GGA-PBEsol predicts that phi-AgIn2 (+1.2% biaxial strain in the (100) plane) (remark: doubtful) has an energy relative to the unstrained cell of 1.620 meV/atom.
When Y2O3 (C) is measured, the formation enthalpy is -1905.3 kJ/mol (298 K). GGA-PBEsol gives yttrium sesquioxide [R-3c, rhombohedral] a formation energy of -3.65 eV/atom.
HSE06@PBE predicts that cubic K2ReBr6 [Fm-3m] (-2% biaxial strain in the (111) plane) (remark: not the ground state) has a magnetic moment of 0.33 μB/atom.
r²SCAN predicts that Ir4SiPd [P-6m2] (remark: doubtful: it includes the strain energy of another functional's geometry) has a formation energy of 0.10 eV/atom.
PBE+D3(BJ) predicts that Hf3S3Te2Se [P31m, trigonal] (+2% uniaxial strain along [11-20]) has a mean transverse strain of -0.350 %.
r²SCAN predicts that MgPd2Sn2 [P4/nmm, tetragonal] (on the lattice of EuPd2Sn2) (remark: doubtful) has a density of states within about 0.2 eV of the Fermi level of 0.398 states/eV per atom.
LDA gives Au3Cu3Sn2 [Amm2, orthorhombic] (+3% uniaxial strain along [100]) a density of states within about 0.2 eV of the Fermi level of 0.269 states/eV per atom.
PBE+U gives Ge2N2O [Cmc2_1, orthorhombic] a theoretical band gap of 2.83 eV.